DFT results

Compound & Space group & Method & Result \\
\hline
Pd3Cu2Au3 & Pmmm & r2SCAN & L* (CIELAB colour) 81; CIE 1976 a* coordinate 1; color parameter b* 6; chroma C* 6 \\
CaAgSbTe₃ & P2₁/m & r²SCAN+rVV10 & formation enthalpy -0.64 eV per atom \\
Sr2NiIr3As4 & P-4m2 & r2SCAN & volume per atom 18.7 Å^3/atom \\
C₁₂H₂₅Cl₃CuN₄ & R3 & r²SCAN+rVV10 & magnetic moment on the copper atom 0.60 Bohr magnetons; magnetic moment on the chlorine atom 0.04 Bohr magnetons \\
Sr3Pd2P3 & Cmcm & r2SCAN & average Sr Bader charge 1.41 e; average Pd Bader charge -0.59 e; average P Bader charge -1.01 e \\
Li₂Mn₃O₇ & P1̄ & r²SCAN+U & 300 K effective density of valence-band states N_V 3.9e+20 cm⁻³; E(VB) − E(VB−1) in the spin channel of the valence-band maximum 0.13 eV; magnitude of the VBM offset between spin channels 0.48 eV \\
Rb3LiCo2Br8 & P-3m1 & HSE06 & calculated minimum direct energy gap 4.09 eV \\
Ca₂CoF₆ & P2₁/c & r²SCAN+U & average Ca Bader charge 1.70 e; average Co Bader charge 1.51 e; average F Bader charge -0.82 e \\
Ba₂PtBi₆ & P3̄m1 & r²SCAN+rVV10 & reflectivity for light of wavelength 450 nm 55 %; reflectivity for light of wavelength 550 nm 61 %; reflectivity for light of wavelength 633 nm 65 %; reflectivity for light of wavelength 650 nm 65 % \\
Na₆Mo₁₀O₃₃ & P1̄ & r2SCAN & energy separation ΔE to the next valence band 0.00 eV \\
La8MgCo4 & C2/m & r2SCAN & magnesium electric field gradient (V_zz) -0.61 ×10²¹ V/m²; η_Q(Mg) 0.33; modulus of the magnesium nuclear quadrupole coupling e²Qq/h 2.91 MHz; frequency of the uppermost Mg NQR line 0.856 MHz \\
La₂Cu₃ & Cmce & r2SCAN & avg. Bader vol. (La) 24.1 Å³; avg. Bader vol. (Cu) 18.8 Å³ \\
K₂MoO₃S & C2/m & r2SCAN & average K Bader charge 0.86 e; average Mo Bader charge 2.45 e; average O Bader charge -1.05 e; average S Bader charge -1.03 e \\
BaGdCuSe₂S & Cmcm & r²SCAN+rVV10 & electron effective mass m_n* (density of states) 0.59 mₑ; CB effective density of states at 300 K 1.1e+19 cm⁻³; gap to the next-higher conduction band in the same spin channel 0.51 eV; effective mass of holes 0.89 mₑ; valence band DOS mass 0.95 mₑ; 300 K effective density of valence-band states N_V 2.3e+19 cm⁻³ \\
FrCuCl2 & Cmcm & r²SCAN+rVV10 shifted to the HSE06 gap & real part of the refractive index for E ∥ a at 589 nm 1.92; real part of the refractive index for E ∥ b at 589 nm 1.88; refractive index for 589 nm light polarised parallel to the c-axis 1.83 \\
YScS & Pmmn & r2SCAN & unscreened Drude plasma frequency ħω_p 2.81 eV; minimum unscreened plasma energy over polarizations 1.99 eV; lowest bulk plasmon energy 12.97 eV; plasmonic quality factor −ε_1/ε_2 at 633 nm 0.38; solar-weighted absorptance of an optically thick sample 46 %; VLT (10 nm film) 41 % \\